Computed values

GaS, As-for-S substitution in a sheet, 1 out of 18; HSE06@PBE (remark: doubtful); total spin magnetic moment of the cell 1 μB
SnSSe (P3m1), sheet, 3 layers; PBE+D3(BJ) (remark: doubtful); electron affinity χ 5.52 eV
delta-TiH₂, (111)-oriented surface, 15.3 Å slab; r2SCAN meta-GGA; vacuum work function 4.06 eV
PtSSe (P3m1); GGA-PBEsol; electronic DOS in a window of about ±0.4 eV centered on the Fermi energy 0.199 states/eV per atom
NbW (#65), (010)-oriented surface, 11.4 Å slab; r2SCAN meta-GGA; vacuum work function 4.64 eV
CoNi₃B₂ (#42), (110)-oriented surface, 7.3 Å slab; GGA-PBE; nearest-neighbor distance averaged over all atoms 2.031 Å; height difference between the highest and lowest nuclei in the film 6.420 Å; shortest interatomic distance 1.968 Å
CrTaC2 (R-3m), (10-10) surface, 5.3 Å film; GGA-PBE; electronic DOS in a window of about ±0.2 eV centered on the Fermi energy 0.503 states/eV per atom; spin polarization near the Fermi level -0.13 %; largest single-site spin moment (m_max) 0.847 μB
KSbO₂ (#15), (001)-oriented surface, 11.5 Å slab; GGA-PBEsol; calculated E_g (direct) 1.825 eV
ZrTe₂ (#164), sheet, layer count 4; PBE+D3(BJ); nearest-neighbor distance averaged over all atoms 2.890 Å; vertical height h between the lowest and highest atoms 23.39 Å; mean layer spacing 6.574 Å
TaNbCN (#6), neutral Ta vacancy (site 1 of 3), supercell of 24 atoms; GGA-PBEsol; electronic DOS in a window of about ±0.4 eV centered on the Fermi energy 0.354 states/eV per atom
alpha-V₂O₅ (#59), (010)-oriented surface, 17.5 Å slab; PBE+U; ionisation energy 6.58 eV
Na2Li2Ta3NbO12 (R3); r2SCAN+D3(BJ); volume 11.2 Å³/atom
RuIr5 (C2/m); DFT-LDA; shortest interatomic distance 2.666 Å
ordered Mg₀.₅Zn₀.₅O (#8), (010)-oriented surface, 4.9 Å slab; r2SCAN meta-GGA; electron affinity χ 3.15 eV
TiSiC2 (P63mc), Nb substituting for Ti, 1 in 8; vdW-DF-cx (remark: doubtful: it includes the strain energy of another functional's geometry); substitution energy 0.84 eV
NbSe₂, neutral Nb vacancy in a sheet, supercell of 36 atoms; GGA-PBE; vertical height h between the lowest and highest atoms 3.343 Å; avg. 1NN radial relaxation around the defect (+ outward, − inward) -0.034 Å; maximum host-atom displacement Δr_max 0.099 Å
MnFeTe₂ (#115); DFT-LDA; volume 20.8 Å³/atom
SnMoS₂Se₂ (#6), sheet, 1-layer slab; GGA-PBE; vacuum work function 5.78 eV
TiSi₂, (100) film, roughly 7 Å in thickness, outermost Ti sites occupied by Ta; GGA-PBEsol; electronic DOS in a window of about ±0.2 eV centered on the Fermi energy 0.627 states/eV per atom
monoclinic HfO₂ (#14), (001)-oriented surface, 10.3 Å slab; DFT-LDA; calculated bandgap energy 3.53 eV [observed: bulk HfO2 (monoclinic, P21/c): band gap 5.8 eV]
HfTa₃C₄ (#166), +3% biaxial strain in the (111) plane; GGA-PBE; electronic DOS in a window of about ±0.4 eV centered on the Fermi energy 0.327 states/eV per atom
ZrSnO₄ (#14); r2SCAN+rVV10; volume 11.4 Å³/atom
Zr2N (P42/mnm), C substituting for N, 1 in 8; MACE-MPA-0 (machine-learned potential); substitution energy 1.86 eV
KAgSb2S4 (C2), (100) surface, 17.1 Å film; GGA-PBEsol; electron affinity χ 3.75 eV